DFT results

When Fe3AsP2 in P21/c is calculated with r²SCAN, the calculated band gap is 0.00 eV.
When TiNb7B8S8 in P3m1 is calculated with r²SCAN, the calculated band gap is 0.00 eV.
In the lab, LaCo2P2 (I4/mmm) shows a band gap of 0 eV (a metal, no gap). We ran r²SCAN on ThCr2Si2-type LaCo2P2 and found that its calculated band gap is 0.00 eV.
When orthorhombic YF3 in Pnma is calculated with HSE, the calculated band gap is 10.26 eV.
We ran HSE06+D3 on HgGa2Se2S2 in C2 and found that its calculated band gap is 2.26 eV.
When NaLaSe2 in R-3m is calculated with HSE, the calculated band gap is 2.80 eV.
When La5Si3N9 in Cmce is calculated with r²SCAN, the calculated band gap is 2.29 eV.
When CrV2O7 in C2 is calculated with r2SCAN+U, the calculated band gap is 0.19 eV.
We ran GW (G0W0 from r2SCAN) on Na3YSc2O6 in C2/m and found that its calculated band gap is 6.99 eV.
We ran DD-r2SCANH with spin-orbit coupling on RbYZnTe3 in Cmcm and found that its calculated band gap is 2.33 eV.
When CaGeO3 perovskite in Pnma is calculated with r²SCAN, the calculated band gap is 2.88 eV.
When LaNiSi2 in Cmcm is calculated with r²SCAN, the calculated band gap is 0.00 eV.